Computed values

[r2SCAN] NbP in I41md, free-standing 0.66 nm thick (112) film, 6 atomic layers, unlike faces with the top one Nb-terminated, with 3.4 O atoms/nm² adsorbed in an ordered layer on the top face, 300 K, current along [1-10], by projection on atomic spheres: share of the ballistic conductance (layer 6 from the top, P) = 2.7 %
[r2SCAN] Al3Ti in I4/mmm, free-standing 1.83 nm thick (101) film, D022 structure, 21 atomic layers, both faces Al-terminated and cut 0.87 Å above the next Al layer, 300 K, current along [010], by projection on atomic spheres: share of the ballistic conductance (layer 1 from the top, Al) = 1.8 %, share of the ballistic conductance (layer 2 from the top, Al) = 0.8 %, share of the ballistic conductance (layer 3 from the top, Ti) = 18.2 %, share of the ballistic conductance (layer 4 from the top, Al) = 1.0 %, share of the ballistic conductance (layer 5 from the top, Al) = 0.9 %, share of the ballistic conductance (layer 6 from the top, Al) = 0.7 %
[r2SCAN] CoSi in P2_13, freestanding (111) thin film (t = 1.77 nm), 28 atomic layers, unlike faces with the top one Co-terminated and cut 0.71 Å above the next Si layer, 300 K, current along [10-1], by projection on atomic spheres (remark: magnetic here, unlike the bulk, perhaps spuriously; functionals differ widely on its moments): share of the ballistic conductance (layer 1 from the top, Co) = 2.5 %, share of the ballistic conductance (layer 2 from the top, Si) = 1.7 %, share of the ballistic conductance (layer 3 from the top, Co) = 6.3 %, share of the ballistic conductance (layer 4 from the top, Si) = 0.2 %, share of the ballistic conductance (layer 5 from the top, Co) = 5.0 %, share of the ballistic conductance (layer 6 from the top, Si) = 0.5 %